Computed values

Q: What does r²SCAN+rVV10 give for a slab model of the (010) surface of V2O5 (approximately 12 Å thick, with Se on the outermost O sites)?
A: The E_vac − E_CBM is 5.47 eV.